First-principles data

Task: estimate the DFT (LDA) result for RhCu₂Ga in P4/mmm.
Answer: E_f -0.33 eV per atom

Task: estimate the DFT-PBEsol result for Co₃CuAl₂ in P4mm ((001) plane strained biaxially by -3%).
Answer: unit-cell parameter a 2.707 Å, unit-cell edge length c 9.173 Å, density ρ 7.268 g/cm3, mean distance to the closest neighbouring atom 2.415 Å, distance from copper to the closest atom in its first coordination shell 2.459 Å and distance from Cu to its farthest first-shell neighbor 3.174 Å

Q: What does DFT-PBEsol give for SrLaZn₂Sb₂ in P-3m1?
A: The density of electronic states g(E) within roughly 0.2 eV on either side of the Fermi level is 0.533 states/eV per atom, the Hill-averaged shear modulus GH is 35.88 GPa, the polycrystalline Young's modulus (Hill) is 87.69 GPa, the elastic tensor component C11 is 116.2 GPa, the elastic tensor component C12 is 28.34 GPa and the elastic tensor component C13 is 32.80 GPa.

Task: estimate the DFT (r2SCAN) result for LaPd₄Zn in Cmmm (remark: without LO-TO splitting).
Answer: highest phonon wavenumber at q = 0 (without LO–TO splitting) 249 cm-1